DFT results

| Formula | Case | Functional | Remark | Molecular ΔE_ads (negative for binding) [eV] |
|---|---|---|---|---|
| amorphous Al₂O₃ with 7.2 OH/nm² | bis(ethylbenzene)molybdenum adsorbed on a full inhibitor layer of acetylacetone (enol) (bound by Hacac + OH* → C5H7O2* + H2O; 3.6 per nm²), 1.11 nm² periodic slab model | HSE06-D3(BJ)//r2SCAN+rVV10 | not checked against measurements; crowded by its periodic images; one patch of a glass that a learned potential made; the slab has a lower form | -0.88 |
| bare W(110) | MoOF4 adsorbed on a full inhibitor layer of butanethiol (bound by BuSH → C4H9* + S* + ½ H2; 2.7 per nm²), 1.48 nm² cell | rev-vdW-DF2//r2SCAN+rVV10 | not checked against measurements; the inhibitors move aside, over an unknown barrier | -2.38 |
| clean Cu(111) | RuO4 adsorbed on a full inhibitor layer of pyridine (bound by pyridine → C5H4N* + ½ H2; 4.7 per nm²), less one molecule per cell,, 1.48 nm² periodic slab model | optB88-vdW//r2SCAN+rVV10 | not checked against measurements | -2.90 |
| amorphous Si₃N₄ surface with 4.3 NH₂ nm⁻² and 4.3 NH nm⁻² | tetrakis(dimethylamido)hafnium adsorbed on a full inhibitor layer of butylamine (bound by BuNH2 → C4H11N*; 1.7 per nm²), less one molecule per cell,, 1.16 nm² periodic slab model | HSE06-D3(BJ)//r2SCAN+rVV10 | not checked against measurements; one patch of a glass that a learned potential made; the slab has a lower form | -1.53 |
| clean Ru(0001) | tricarbonyl(1,3-cyclohexadiene)ruthenium adsorbed on a full inhibitor layer of butanal (bound by butanal → C4H7O* + ½ H2; 3.8 per nm²), less one molecule per cell,, 1.57 nm² periodic slab model | rev-vdW-DF2//r2SCAN+rVV10 | not checked against measurements; it binds more strongly between the inhibitors; the inhibitors move aside, over an unknown barrier | -0.49 |
| amorphous SiO₂ with 4.1 OH/nm² | (cyclopentadienyl)tris(dimethylamido)hafnium adsorbed on a full inhibitor layer of trimethoxy(propyl)silane (bound by Si(nPr)(OMe)3 + H* → SiC5H13O2* + CH4O; 2.8 per nm²), 1.45 nm² periodic slab model | HSE06-D3(BJ)//r2SCAN+rVV10 | not checked against measurements; one patch of a glass that a learned potential made; the slab has a lower form | -0.72 |
| bare (100)-oriented Ge surface reconstructed into a p(2×2) pattern of tilted dimers | GeCl4 adsorbed, 1.28 nm² periodic slab model | optB88-vdW//r2SCAN+rVV10 | not checked against measurements | -0.56 |
| clean Pt(111) | HfI4 adsorbed, 1.07 nm² periodic slab model | optB88-vdW//r2SCAN+rVV10 | not checked against measurements; its electronic state is in doubt | -3.62 |
| amorphous Ta₂O₅ with 4.7 OH/nm² | H2 adsorbed on a full inhibitor layer of trimethoxy(propyl)silane (bound by Si(nPr)(OMe)3 + H* → SiC5H13O2* + CH4O; 1.6 per nm²), 1.27 nm² periodic slab model | r2SCAN+rVV10 | this method missed its lab check on layers' densities and losses; one patch of a glass that a learned potential made; the slab has a lower form | -0.06 |
| hydroxylated monoclinic ZrO₂(1̄11) with 4.5 bridging OH nm⁻² | bis(ethylcyclopentadienyl)ruthenium adsorbed on a full inhibitor layer of acetic acid (bound by AcOH + OH* → C2H3O2* + H2O; 4.5 per nm²), 1.33 nm² periodic slab model | r2SCAN+rVV10 | not checked against measurements | -0.97 |
| TiN(111) with θ(O) = 1 at the next N sites and θ(H) = 1/3 on top of the O | MoOF4 adsorbed, 0.93 nm² periodic slab model | rev-vdW-DF2//r2SCAN+rVV10 | not checked against measurements; crowded by its periodic images; the adsorbed molecule is an ion | -1.37 |
| native cobalt oxide, modelled as wurtzite CoO(0001) with 5.7 bridging OH/nm² | tetrakis(dimethylamido)hafnium adsorbed on a full inhibitor layer of aniline (bound by aniline + OH* → C6H6N* + H2O; 3.6 per nm²), less one molecule per cell,, 1.40 nm² periodic slab model | optB88-vdW//r2SCAN+rVV10 | not checked against measurements; includes a rearrangement of the surface; this method nearly closes the oxide's gap | -1.24 |
| bare Mo(110) | trimethoxy(phenyl)silane adsorbed, 1.12 nm² cell | optB88-vdW//r2SCAN+rVV10 | not checked against measurements; crowded by its periodic images | -3.80 |
| H/4H-SiC(0001) (one H on every first-layer Si) | bis(ethylcyclopentadienyl)ruthenium adsorbed, 0.98 nm² periodic slab model | rev-vdW-DF2//r2SCAN+rVV10 | not checked against measurements; crowded by its periodic images; on the hexagonally stacked one of this polytype's two terraces | -0.63 |
| amorphous HfO₂ with 6.7 OH/nm² | 1,3-dimethylimidazol-2-ylidene adsorbed, 1.19 nm² periodic slab model | r2SCAN+rVV10 | not checked against measurements; one patch of a glass that a learned potential made | -1.70 |
| clean Co(0001) | butanal adsorbed, 0.84 nm² periodic slab model | RPBE//r2SCAN+rVV10 | not checked against measurements | 0.10 |
| AlN(0001) terminated by 75% Al-NH₂ and 25% Al-NH₃, following the surface step N-H(s) + MoO₂Cl₂ → N-MoO₂Cl(s) + HCl | H2 adsorbed, 1.00 nm² periodic slab model | optB88-vdW//r2SCAN+rVV10 | not checked against measurements; the polar slab has an unscreened field; the precursor's own reaction is doubtful; the reference surface relaxed to a lower form | -0.12 |
| clean (001) surface of C54-TiSi₂ | tetrakis(dimethylamido)hafnium adsorbed on a full inhibitor layer of acetic acid (bound by AcOH → C2H3O2* + H*; 3.2 per nm²), 1.57 nm² periodic slab model | optB88-vdW//r2SCAN+rVV10 | not checked against measurements; the slab has a lower form | -1.24 |
| amorphous TiO₂ with 4.1 OH/nm² | H2 adsorbed on a full inhibitor layer of acetylacetone (enol) (bound by Hacac + OH* → C5H7O2* + H2O; 2.0 per nm²), 1.46 nm² periodic slab model | HSE06-D3(BJ)//r2SCAN+rVV10 | r2SCAN+rVV10 missed its lab check on layers' densities and losses; one patch of a glass that a learned potential made | -0.15 |